Calculated properties

Task: estimate the DFT-r2SCAN result for N6Sb4Se in Pnnm.
Answer: theoretical band gap 0.55 eV

Q: What does DFT-HSE06 give for Pb3Se2Sn3Te4 in C2/m?
A: The theoretical band gap is 0.35 eV.